| Formula | System | Functional | d<sub>min</sub>(C–Rh), adsorbate C to surface Rh [Å] | Maximum C-C bond length within the adsorbate [Å] |
|---|---|---|---|---|
| C6H8 (1,3-cyclohexadiene) adsorbed on Rh(111) precovered by 3.0 PF<sub>3</sub> per nm² | 1.01 nm² cell, chd: 1,3-cyclohexadiene | rev-vdW-DF2 | 2.14 | 1.52 |